{"formula": "tetragonal BaCo2Si2", "sg": "I4/mmm, No. 139", "xc": "r²SCAN", "colour CIELAB (L*)": 68, "colour CIELAB (a*)": 4, "colour CIELAB (b*)": -2, "colour CIELAB (C*)": 5}
{"formula": "orthorhombic BaH2At", "sg": "Fmmm, No. 69", "xc": "r2SCAN shifted to the HSE06 gap+SOC", "refractive index at 589 nm (along a)": 2.15, "refractive index at 589 nm (along b)": 2.13, "refractive index at 589 nm (along c)": 2.10}